First-principles data

compound; system; method; remark; E(TS) − E(adsorbed products) [eV]
α-cristobalite SiO2(101) surface with 4.9 single silanols/nm²; "etch step (*O)SiF3 + H2O(g) + H2O(g) → *OH + H2O(g) + SiF3(OH)(g) (H2O breaking the last Si-O back bond, with a second H2O as the proton's relay; once the site has reacted with 2 HF), 1.63 nm² surface cell"; r2SCAN+rVV10; "this method missed its lab check on barriers; a higher saddle may lie on the way; the saddle covers only a later part of the step; the saddle covers only part of the step"; 0.57